DFT-PBEsol run on Nd-Mn-Re-Sn compound Nd₂MnReSn₂ (space group P4̄m2, #115), at p = 1.5 GPa finished: change in volume = -2.177 %
DFT-HSE06 run on NaCs₂SbO₄ (space group I4̄, #82), at p = 1 GPa finished: change in volume = -3.299 %
DFT-PBEsol run on potassium sodium aluminum germanide KNaAl₂Ge₂ (space group P4mm, #99), at p = 4 GPa finished: change in volume = -10.12 %
DFT-r2SCAN run on Mn-Ni-Ga compound MnNi₅Ga₄ (space group P4/mmm, #123), at p = 20 GPa finished: change in volume = -9.039 %
DFT-HSE06 run on CdPbSTe (space group R3m, #160), at p = 1 GPa finished: change in volume = -1.712 %
DFT-r2SCAN run on Ca-Ga-Sn compound CaGaSn (space group P6₃/mmc, #194), at p = 1 GPa finished: change in volume = -2.086 %
DFT-r2SCAN run on Ru3CoNiAl5 (space group P4mm), at 12 GPa finished: change in volume = -5.144 %
DFT-PBEsol run on Fe-Co-Pd compound FeCoPd₆ (space group P4/mmm, #123), at p = 7.5 GPa finished: change in volume = -3.357 %
r2SCAN+rVV10 run on AlCuOSe (space group P4/nmm, #129), at p = 2 GPa finished: change in volume = -1.734 %
DFT-PBEsol run on TeS (space group P1), at 1 GPa finished: change in volume = -3.743 %
DFT-r2SCAN run on Co-Zn-Pd compound CoZn₆Pd (space group P4/mmm, #123), at p = 15 GPa finished: change in volume = -8.524 %
DFT-r2SCAN run on indium telluride In₃Te₂ (space group R3̄m, #166), at p = 1 GPa finished: change in volume = -2.717 %